At the derived from HSE06, and from the study of self-trapping (r2SCAN+rVV10, with the carrier's self-interaction removed) level, calcium pyrotantalate [Fd-3m] shows a calculated band gap E_g less the depth of the STH state of 2.47 eV.